DFT results

compound, system, theory, remark, threshold defect concentration (lowering the lattice thermal conductivity at 300 K by 10%) [cm⁻³], threshold defect concentration (lowering the lattice thermal conductivity at 300 K by 50%) [cm⁻³]
cubic gallium(III) arsenide, "W_Ga defect, neutral, 1 unpaired electron", HSE06 (partly with r²SCAN force constants) + T-matrix and Boltzmann transport, "the same calculation in r2SCAN missed its lab check; leaves out scattering by the defect's spin or reorientation; from a small supercell, whose images affect the defect strongly; the force constants are rough", 1.3e+19, 1.8e+20